DFT results

Ba3Si4P6 in P2_1/m, No. 11 was studied in r2SCAN, where its average Bader volume of Ba equals 26.7 Å3, its average Bader volume of Si equals 12.2 Å3 and its average Bader volume of P equals 31.3 Å3. TmAlS3 in Ama2 was studied in r2SCAN+rVV10, where its minimum Al–S interatomic distance equals 2.21 Å and its minimum Tm–S interatomic distance equals 2.62 Å. Within r2SCAN shifted to the HSE06 gap, ZnPdP2O7 in Imma is found to have a n∞ of 1.89, a high-frequency dielectric constant ε∞ of 3.59, a RI at 589 nm of 1.94, a long-wavelength birefringence of 0.111, a Δn at 589 nm of 0.130 and a direct-transition absorption onset at α = 1 × 10⁴ cm⁻¹ of 3.95 eV. Within r2SCAN+U, BiSnMoO6 in P4_2nm, No. 102 is found to have a minimum Mo–O interatomic distance of 1.89 Å, a minimum Sn–O interatomic distance of 2.04 Å and a minimum Bi–O interatomic distance of 2.22 Å. Within r2SCAN+rVV10 shifted to the HSE06 gap, Ba2Ca2Sb2Se in I4/mmm, No. 139 is found to have a theoretical absorption onset relative to the band gap of 0.11 eV, a direct-transition absorption onset at α = 10 × 10⁴ cm⁻¹ of 2.02 eV, an optical absorption coefficient for vertical transitions at a wavelength of 589 nm of 14 per μm and a limiting efficiency of a 0.5-micrometre-thick solar cell based on the direct absorption spectrum of 28.2 %. Within r2SCAN+rVV10, C32H34N4O6 in P-1, No. 2 is found to have a m*h,b of 8.4 m₀. KCeInSe3 in P2_1/m, No. 11 was studied in r2SCAN+rVV10, where its K 3p orbital occupancy per atom equals 6.0, its occupied K 3p band center relative to the Fermi level equals -14.35 eV, its Ce 5d orbital occupancy per atom equals 1.9, its Ce 4f orbital occupancy per atom equals 1.1, its occupied Ce 4f band center relative to the Fermi level equals -0.50 eV and its In 5s orbital occupancy per atom equals 1.2. FeV2Se4 in C2/m, No. 12 was studied in r2SCAN, where its cell volume per atom equals 19.3 Å3/atom. Sc6RuPt5 in Cmmm, No. 65 was studied in r2SCAN, where its Sc 3d partial density of states at the Fermi level per eV per Sc atom equals 0.42, its Ru 4d partial density of states at the Fermi level per eV per Ru atom equals 0.65 and its Pt 5d partial density of states at the Fermi level per eV per Pt atom equals 0.28. LaNiNpO6 in P-31c was studied in r2SCAN+U shifted to the HSE06 gap, where its n⊥c (λ = 589 nm) equals 2.31 and its nc(589 nm) equals 2.21. Within r2SCAN, SrLa4Au5 in P4/mmm, No. 123 is found to have a Sr 4d partial density of states at the Fermi level per eV per Sr atom of 0.57, a La 5d partial density of states at the Fermi level per eV per La atom of 0.93, a La 4f partial density of states at the Fermi level per eV per La atom of 0.13 and an Au 5d partial density of states at the Fermi level per eV per Au atom of 0.091. Ca3Fe2O7 in Cmc2_1, No. 36 was studied in r2SCAN+U, where its average Bader volume of Ca equals 11.6 Å3, its average Bader volume of Fe equals 6.6 Å3 and its average Bader volume of O equals 12.8 Å3. YZnSbO in P4/nmm, No. 129 was studied in r2SCAN, where its G-modulus equals 30.5 GPa, its Young's modulus E equals 80.4 GPa, its Poisson's ratio ν equals 0.32, its density equals 6.22 g/cm^3, its K equals 72.5 GPa and its universal anisotropy index A^U equals 1.9. Within r2SCAN+rVV10, Ti2TaS6 in C2/m, No. 12 is found to have an elastic stiffness C11 of 50.1 GPa, an elastic stiffness C12 of 20.6 GPa, an elastic stiffness C13 of 49.0 GPa, an elastic stiffness C22 of 163 GPa, an elastic stiffness C23 of 22.4 GPa and an elastic stiffness C33 of 76.6 GPa. Ti3Rh2Pd3 in P-62m, No. 189 was studied in r2SCAN, where its imaginary dielectric function ε2 (interband only) at 3 eV equals 24 and its imaginary dielectric function ε2 (interband only) at 5 eV equals 10. Within r2SCAN, Nb3Fe7CoAl in P3m1, No. 156 is found to have an Al 3p orbital occupancy per atom of 2.6 and an occupied Al 3p band center relative to the Fermi level of -3.62 eV.